## I-copper tungsten sulfide, ultrathin sheet, N = 4 layers
DFT (LDA) results
IP: 5.89 eV

## ZnHgCdTe₃ in Imm2, (010)-oriented surface, film thickness 6.9 Å
DFT-PBE results
electron affinity (EA): 3.95 eV